[DFT (PBEsol)] hexagonal TaMoCN [P-6m2], (11-20) surface, 9.0 Å film: work function Φ = 3.6 eV
[DFT (PBE)] HfWO4 [P-1], (100) surface, 10.0 Å film (remark: doubtful: the gap is so narrow that the bands may be crossed or inverted): calculated E_g^dir = 0.195 eV
[DFT (PBE)] HfSeTe [P3m1], neutral Te vacancy, 27-atom cell: DOS within ~0.4 eV of E_F = 0.328 states/eV per atom
[DFT (PBEsol)] trigonal ordered Hg0.25Zn0.75S [P3m1], (11-20) surface, 5.8 Å film: surface energy per unit area = 0.4 J/m^2
[DFT (PBEsol)] trigonal Al3As2Sb [P3m1], Sn_Sb, 1 in 4 (remark: doubtful: the moment doesn't fit the electron count, so bands are partly filled on this k-mesh): total spin magnetic moment of the cell = 0.555 μ_B, largest atomic spin magnetic moment = 0.117 μ_B
[DFT (PBEsol)] trigonal Pd2AgSn2 [P3m1]: lowest optical phonon frequency at Γ (imaginary shown as negative) = 78.51 cm^-1
[MACE-MPA-0 (machine-learned potential)] cubic ordered Zn0.25Cd0.75O [P-43m]: enthalpy of formation = -1.2 eV per atom
[PET-OMat-S (machine-learned potential)] tetragonal ordered TiTa0.5Nb0.5Co6 [I4/mmm]: average volume per atom = 12 A^3/atom
[WC] orthorhombic ordered Ta0.5Nb0.5VO5 [Amm2]: average volume per atom = 15 A^3/atom
[DFT (PBEsol)] CdI2-type FeI2, two-dimensional (2D) nanosheet, 2 layers: work function Φ = 4.8 eV
[rev-vdW-DF2] tetragonal ordered Si2.5Ge1.5C [I-4m2], (100) surface, 3.6 Å film: E_vac − E_CBM = 4.4 eV
[DFT (PBEsol)] Ga2InN3 [P3m1], neutral N interstitial, 24-atom cell: total spin magnetic moment of the cell = 1.042 μ_B, largest atomic spin magnetic moment = 0.340 μ_B
[DFT (PBE)] bcc In, (110) surface, 16.2 Å film: DOS within ~0.2 eV of E_F = 0.536 states/eV per atom
[r2SCAN meta-GGA] orthorhombic ordered Sn0.5Si0.5O2 [Cmmm], (010) surface, 13.0 Å film: surface energy per unit area = 1.4 J/m^2
[DFT (PBEsol)] WPb2 [P6222], (0001) surface, 10.1 Å film: DOS within ~0.2 eV of E_F = 0.952 states/eV per atom
[DFT (PBE)] monoclinic GeSi2N4 [Pm], v_Ge⁰ (site 2 of 2), 28-atom cell: average outward displacement of the defect's nearest neighbors = 0.055 Å, maximum host-atom displacement Δr_max = 0.171 Å